Task: estimate the r2SCAN result for BiAgNa5As [P-6m2, No. 187].
Answer: formation energy from the elements -0.4 eV atom⁻¹

Q: What does DD-r2SCANH with spin-orbit coupling give for ferroelectric cesium dihydrogen phosphate?
A: The Eg^dir − Eg (DD-r2SCANH) is 0.09 eV.

Q: What does r2SCAN+rVV10, for the best-conducting or the mean polarisation give for BaN2 [C2/c] (wavelength: 633, thickness: 10)?
A: The energy of the lowest-lying plasmon mode for the most conducting or the mean polarization is 2.68 eV.

Q: What does r2SCAN with spin-orbit coupling give for BaSn2P2 [R-3m]?
A: The E_inv (r2SCAN, negative for inverted bands) is 0.08 eV.